ordered Ga0.75Al0.25P in Pmm2, No. 25, neutral vacant Ga site (Va_Ga) (site 2 of 2), supercell of 32 atoms
functional: PBE+D3(BJ)
remark: doubtful: the moment doesn't fit the electron count, so bands are partly filled on this k-mesh
net spin moment of the cell: 1.886 μB
largest spin moment on one atom: 0.346 μB

Na3OBr in Pm-3m, S substituting for Br, 25% S
functional: LDA
net spin moment of the cell: 1 μB
largest spin moment on one atom: 0.183 μB

Al2PAs in Cm, Sn substituting for As (site 3 of 3), 8.33% Sn
functional: r2SCAN
remark: doubtful
net spin moment of the cell: 1 μB

Suzuki-type Li6MgCl8 in Fm-3m, No. 225, neutral vacant Cl site (Va_Cl) (6-fold site), supercell of 30 atoms
functional: PW91
net spin moment of the cell: 1 μB
largest spin moment on one atom: 0.125 μB

Ga2AlAs3 in P3m1, neutral As vacancy (next to 4 Ga), 24-atom cell
functional: PBE+D3
remark: doubtful: the moment doesn't fit the electron count, so bands are partly filled on this k-mesh
net spin moment of the cell: 0.776 μB
largest spin moment on one atom: 0.106 μB

Cu4In3GaO8 in P-3m1, neutral In vacancy (site 2 of 2), 48-atom cell
functional: PBEsol
net spin moment of the cell: 3 μB
largest spin moment on one atom: 0.231 μB

WMoSe2S2 in P3m1, Bi substituting for S (site 2 of 4), 1 in 12
functional: r2SCAN
remark: doubtful: the moment doesn't fit the electron count, so bands are partly filled on this k-mesh
net spin moment of the cell: 0.859 μB
largest spin moment on one atom: 0.126 μB

HfTi2GeO8 in Cmm2, No. 35, neutral vacant O site (Va_O) (site 2 of 4), supercell of 24 atoms
functional: PBEsol+U
net spin moment of the cell: 0.000 μB
largest spin moment on one atom: 0.514 μB

Mg2ZnO3 in P-3m1, No. 164, Ga replacing Zn (Ga_Zn), site fraction 1/4
functional: r2SCAN
remark: doubtful
net spin moment of the cell: 0.125 μB
largest spin moment on one atom: 0.052 μB

silicon dioxide in P6_322, No. 182, Ag replacing Si (Ag_Si), site fraction 1/12
functional: LDA
net spin moment of the cell: 3 μB

GaF3 in R-3c, S substituting for F, 16.7% S
functional: PBEsol
net spin moment of the cell: 1 μB
largest spin moment on one atom: 0.483 μB

Li2TaNbO6 in R3, No. 146, W replacing Nb (W_Nb), site fraction 1/4
functional: RPBE
net spin moment of the cell: 1 μB
largest spin moment on one atom: 0.620 μB

W2Se3Te in P-3m1, I substituting for Se (site 1 of 3), 1 in 18
functional: PBE+D3(BJ)
remark: doubtful: the moment doesn't fit the electron count, so bands are partly filled on this k-mesh
net spin moment of the cell: 0.604 μB
largest spin moment on one atom: 0.100 μB

ordered Ga0.5Al0.5N in Pmc2_1, No. 26, Hg replacing Ga (Hg_Ga), site fraction 1/8
functional: PBEsol
net spin moment of the cell: 0.999 μB
largest spin moment on one atom: 0.157 μB

Ag2GaAlO4 in P-3m1, Zn substituting for Al, 1 in 4
functional: PBEsol
net spin moment of the cell: 0.957 μB
largest spin moment on one atom: 0.059 μB

ScAl2N3 in P-3m1, S substituting for N (next to 1 Al and 4 Sc), 1 in 18
functional: HSE03
remark: doubtful
net spin moment of the cell: 0.000 μB
largest spin moment on one atom: 0.000 μB